{"formula": "Ag2 Ru4 Ta1 W1", "sg": "C2/m", "xc": "PET-MAD-S 1.6 (machine-learned potential)", "remark": "without LO-TO splitting", "maximum zone-center phonon frequency (no LO-TO splitting) [cm^-1]": 251}
{"formula": "Al1 Cu1 O6 Sn2", "sg": "R3", "xc": "DFT-LDA", "calculated electronic band gap [eV]": 0.0}
{"formula": "Ga3AlPAs3", "sg": "Pmm2", "xc": "r2SCAN meta-GGA", "first-shell Ga bond distance (max.) [Å]": 2.447}
{"formula": "Co1 Nb1 Ti4", "sg": "P4/mmm", "case": "sheared by +6.75% between the [001] and [100] axes", "xc": "DFT (PBEsol)", "remark": "without LO-TO splitting", "maximum zone-center phonon frequency (no LO-TO splitting) [cm^-1]": 302}